Calculated properties

junction of amorphous HfO2 and amorphous SiO2 between TiN(001) slabs with its oxygen content raised by 1.7 atoms per square nanometer, N atom (bonded to 6 Ti at 2.00 to 2.21 Å; bonded to the added Ti; in the electrode's outer plane against the amorphous HfO2) at Ti on Hf's site (2.1 Å into the amorphous HfO2 from the electrode's outer plane) in a stack; PBEsol ΔSCF on r2SCAN geometries (remark: atoms' shifts narrowly missed their lab check; one small model of the interface; includes a wider rearrangement of the stack); XPS binding energy of N 1s with respect to the Fermi level, calibrated to a single experimental line: 397.55 eV; N 1s core-level shift relative to the mean binding energy inside the defect-free electrode: 0.15 eV; initial-state (IS) core-level shift ΔEIS of N 1s, with the mean binding energy inside the electrode of the defect-free system taken as zero: 0.10 eV; N 1s CLS, final-state part (ref. electrode interior mean, no defect): 0.05 eV
amorphous InGaZnO4 generated with a cooling rate of 270 K/ps, O atom (bonded to 1 In and 2 Ga; 3.90 Å from the defect) at an O vacancy holding one H (charge -1; as H on metal; the missing O was bonded to 1 In and 3 Zn; nearest metals In at 1.6 Å, In at 1.8 Å, Zn at 2.0 Å, Zn at 3.6 Å and In at 3.9 Å); r2SCAN (remark: such values missed their lab check; a learned potential made the glass; metals trap two of the electrons, and in HSE06 such forms are almost never as stable as charge +1; includes a lasting rearrangement of the glass); ¹⁷O NMR quadrupolar coupling parameter C_Q: 5.34 MHz; EFG tensor asymmetry: 0.83
unmodified (-111) face of monoclinic-phase ZrO2, etch step *ZrBr + HBr(g) → *ZrBr-Br + H (on 1 O) (HBr splitting its H-Br bond; once the site has reacted with 1 HBr), 1.33 nm² supercell; RPBE//r2SCAN+rVV10 (remark: not checked against measurements; other bonds change too; the product isn't quite the equation's); product energy with respect to the separated reactants: -0.40 eV
H-terminated 4H-SiC(0001) (one H per surface Si atom), etch step (*C)3SiF + HF(g) + H2O(g) → (*C)2SiF2 + *CH + H2O(g) (HF breaking the Si-C back bond, with H2O as the proton's relay), cell area 0.98 nm²; RPBE//r2SCAN+rVV10 (remark: not checked against measurements; on the hexagonally stacked one of this polytype's two terraces); simultaneous adsorption energy of both reactant molecules (below zero when bound): -0.36 eV; relative energy of the separated products (separated reactants = 0): 1.41 eV; ΔE_rxn from isolated reactants to adsorbed products (before desorption): 1.41 eV; desorption energy of the gas-phase product: 0.00 eV
the reaction Ni(CH2CHCH2)(Cp)* → Ni(CH2CHCH2)* + (Cp)* on Al/Ni-terminated NiAl(110) precovered with 12.8 Al per nm², 0.94 nm² cell; rev-vdW-DF2 (remark: this method missed its lab check on clean surfaces' barriers; the surface itself rearranges; DFT didn't follow the whole path); reverse activation energy relative to the separately adsorbed products: 2.77 eV
short-circuited TiN(111)/Hf0.5Zr0.5O2(001)/TiN(111) capacitor with a polar Pca2_1 film and Ti-terminated electrodes, 8 cation planes thick, ordered alloy, rock-salt TiN strained to fit the film, abrupt single-domain model, polarization counted from cubic fluorite, polarized from bottom to top, with one O vacancy between cation planes 6 and 7 from the bottom, on a site that is fourfold in the bulk, one per 79 Å², neutral cell, planes counted from the interface that the polarization points away from; r2SCAN+rVV10 (remark: not checked against measurements; the film became distorted at an interface); mean QTAIM charge of the cations in cation plane 7: 2.39 e; mean QTAIM charge of the cations in cation plane 8: 1.96 e
amorphous InGaZnO_x (In/Ga/Zn molar ratio 2/2/1), O atom (bonded to 3 In and 1 Ga at 2.09 to 2.29 Å), no defects, quench #5; LAK on r2SCAN geometries (remark: such values missed their lab check; a learned potential made the glass); ¹⁷O NMR quadrupolar coupling parameter C_Q: -1.99 MHz
reactant complex of the gas-phase abstraction Mo(PhEt)2 + H → Mo(cyclo[C(CH2CH2)CHCHCHCHCH])(PhEt) + H2, doublet; PhEt: ethylbenzene; ωB97X-D3(BJ); C-H internuclear distance for the bond broken in going from reactants to products: 1.10 Å; MBO of the C–H bond that breaks in the reaction: 0.97; H–H distance (bond formed in the reaction): 5.99 Å; bond order (Mayer) of the H-H bond created by the reaction: 0.00